## CdAlSbSe (I2$_{1}$2$_{1}$2$_{1}$)
r²SCAN results
formation energy: -0.51 eV/atom

## intermetallic Zr$_{5}$Al$_{3}$ (I4/mcm)
r2SCAN, at 300 K with vibrations results
volume at 300 K with vibrations by r2SCAN: 20.90 Å³ per atom

## Mg2HgCdSe4 (I-42m), (102) surface
r²SCAN results
ionization potential: 6.15 eV

## perovskite GdCrO$_{3}$ (001) surface
r²SCAN results
surface energy: 1.75 J/m2

## SnHgTl$_{2}$Te$_{4}$ (I$\bar{4}$2m)
derived from AMSET without the carriers' screening of phonons (r2SCAN's bands fitted to HSE06's, with spin-orbit coupling), and from the phonons' Boltzmann equation (r2SCAN+rVV10) results
peak figure of merit with electrons at 900 K for the lattice scaled from 300 K: 2.278

## thallium gallium telluride TlGaTe$_{2}$ (I4/mcm)
HSE06 results
formation energy: -0.46 eV/atom

## strontium zinc oxide SrZnO$_{2}$ (Pnma)
r²SCAN results
lattice thermal conductivity along a at 300 K by the Boltzmann equation in r2SCAN: 5.28 W/(m K)
lattice thermal conductivity along b at 300 K by the Boltzmann equation in r2SCAN: 6.47 W/(m K)
lattice thermal conductivity along c at 300 K by the Boltzmann equation in r2SCAN: 3.90 W/(m K)
free path beyond which half of the heat is carried at 300 K by the Boltzmann equation in r2SCAN: 24.9 nm
mean lattice thermal conductivity with one isotope of each element at 300 K by the Boltzmann equation in r2SCAN: 5.27 W/(m K)
share of the heat-carrying phonons' scattering that is by four-phonon collisions at 300 K by the Boltzmann equation in r2SCAN: 5.8 %

## MgZnS2 (Pna21), temperature: 300
r²SCAN results
lattice thermal conductivity along c at 300 K by the Boltzmann equation in r2SCAN: 13.69 W/(m K)

## intermetallic Ca$_{4}$Rh$_{3}$ (C2/c)
r2SCAN with the coupling to phonons results
Sommerfeld coefficient γ in r2SCAN, with any correction for spin-orbit coupling: 16.77 mJ/(mol K²)

## yttrium indium telluride Y$_{3}$InTe$_{2}$ (Immm)
Boltzmann equation in r2SCAN+rVV10 results
remark: without scattering by electrons; metallic, and in good metals electrons carry most of the heat; the lattice part leaves out scattering by electrons, so may be too high
ratio of the best direction's lattice thermal conductivity to the worst's at 300 K by the Boltzmann equation in r2SCAN: 1.65
lattice thermal conductivity in its worst direction at 300 K by the Boltzmann equation in r2SCAN: 13.94 W/(m K)
mean lattice thermal conductivity at 300 K by the Boltzmann equation in r2SCAN: 16.97 W/(m K)

## Ti3AlC2 (P63/mmc)
r2SCAN+rVV10 results
ratio of the second-greatest to the greatest of the three principal plasma energies: 1
share of sunlight that a flat surface absorbs: 49 %
transmittance of daylight through a film 10 nm thick: 27 %
plasmonic quality −ε1/ε2 at 633 nm: 0.00
reflectance at 633 nm: 47 %
contrast of the reflectance between polarisations at 633 nm: 15 points

## gadolinium ruthenium boride GdRu$_{3}$B$_{2}$ (P6/mmm), (10$\bar{1}$1) surface
r²SCAN results
work function: 4.03 eV